Calculated properties

Experimentally, Nb (Im-3m) has a bulk modulus of 171 GPa (bcc). LDA+SOC gives Nb in Im-3m a compression modulus of 189 GPa. HISS gives Nb$_6$WPd in I4/mmm, tetragonal a compression modulus of 214 GPa. Stillinger-Weber (force field) gives Hg$_3$ZnS$_2$Se$_2$ in Cmm2, orthorhombic a compression modulus of 64 GPa. PET-OMat-S (machine-learned potential) gives InGeP in P3m1 a compression modulus of 56 GPa. r2SCAN gives Co2PtNiN in P4/mmm, no. 123 (at 10 GPa) a compression modulus of 278 GPa. PET-MAD-S 1.6 (machine-learned potential) predicts that BiTlF6 in R-3 has a compression modulus of 19 GPa. PET-OMat-S (machine-learned potential) predicts that Ta$_2$RuGe$_2$ in P4/mbm, tetragonal has a compression modulus of 188 GPa. PET-MAD-S 1.6+D3(BJ) (machine-learned potential) gives Cu$_2$TeI$_6$ in R-3, rhombohedral a compression modulus of 16 GPa. Stillinger-Weber (force field) predicts that Zn$_7$HgSe$_7$Te in P3m1, trigonal has a compression modulus of 69 GPa. SevenNet-0 (machine-learned potential) gives BaSrAg$_2$BiSb in Imm2, orthorhombic a compression modulus of 36 GPa. In the lab, unstrained CsH (NaCl structure, Fm-3m) shows a bulk modulus of 8 GPa. PBEsol predicts that CsH in Fm-3m, cubic (using the RbH cell parameters) has a compression modulus of 17 GPa. vdW-DF2 predicts that ordered Cd$_{0.25}$Hg$_{0.75}$Te in R3m, rhombohedral has a compression modulus of 27 GPa. PBEsol predicts that Ba2Pt2Pd2As3 in I-4m2 has a compression modulus of 100 GPa. MACE-MPA-0 (machine-learned potential) predicts that PuGa in Cmmm has a compression modulus of 72 GPa. PBEsol gives AlSc4N5 in I4/m a compression modulus of 218 GPa. SevenNet-l3i5 (machine-learned potential) gives RbKHgSb in P-6m2, hexagonal a compression modulus of 15 GPa.